First-principles data

At the DFT-r2SCAN level, a neutral Sc vacancy (3-fold site) in Sc4SeS2 in R-3m (28-atom cell) shows a near-Fermi-level density of states (DOS, window half-width ≈ 0.4 eV) of 0.624 states/eV per atom.
According to DFT-r2SCAN, Au₅Cu₃ in Cmmm has a near-Fermi-level density of states (DOS, window half-width ≈ 0.4 eV) of 0.284 states/eV per atom.
According to DFT-PBEsol, Ti₄CuPt₃Al₈ in I4/mmm (remark: doubtful: the average over energy may be far from the value at the Fermi level itself, and can even change the other way) has a near-Fermi-level density of states (DOS, window half-width ≈ 0.4 eV) of 0.486 states/eV per atom.
According to GAM, a neutral Pt-on-Ag antisite (next to 2 Ag and 10 Pt) in Pt13Ag3 in Amm2 (32-atom cell) has a near-Fermi-level density of states (DOS, window half-width ≈ 0.4 eV) of 1.335 states/eV per atom.
According to HISS, a neutral Sc monovacancy (V_Sc) in MgScCo₄B₄ in P4/mmm (40-atom cell) has a near-Fermi-level density of states (DOS, window half-width ≈ 0.4 eV) of 0.200 states/eV per atom.
At the DFT-PBEsol level, Zn-site Al (Al_Zn) in Sc₄AgZn₂In in R3̄m (1 in 8) shows a near-Fermi-level density of states (DOS, window half-width ≈ 0.4 eV) of 0.858 states/eV per atom.
At the DFT-r2SCAN level, Sn-site Ga (Ga_Sn) in EuCdSn in P6₃mc (1 in 12) (remark: doubtful) shows a near-Fermi-level density of states (DOS, window half-width ≈ 0.4 eV) of 2.261 states/eV per atom.
According to DFT (LDA), U2Co2Al in P4/mbm has a near-Fermi-level density of states (DOS, window half-width ≈ 0.4 eV) of 2.127 states/eV per atom.
At the GFN1-xTB (tight binding) level, Si-site In (In_Si) (site 7 of 10) in SnGe₃Si₁₀ in R3m (1 in 30) shows a near-Fermi-level density of states (DOS, window half-width ≈ 0.4 eV) of 0.180 states/eV per atom.
At the DFT-r2SCAN level, Si-site Bi (Bi_Si) in dizirconium silicide in I4/mcm (1 in 8) shows a near-Fermi-level density of states (DOS, window half-width ≈ 0.4 eV) of 0.493 states/eV per atom.
According to DFT-PBEsol, S-site Sb (Sb_S) in Sc₂CS in P6₃/mmc (1 in 8) has a near-Fermi-level density of states (DOS, window half-width ≈ 0.4 eV) of 0.156 states/eV per atom.
According to DFT-PBEsol, a neutral Pt monovacancy (V_Pt) (site 3 of 3) in Fe₆Pt₅Ni in Immm (36-atom cell) has a near-Fermi-level density of states (DOS, window half-width ≈ 0.4 eV) of 0.820 states/eV per atom, a spin polarization P close to the Fermi level of -34.90 %, a total spin moment per cell of 57.85 μB and a maximum site-projected spin moment of 2.922 μB.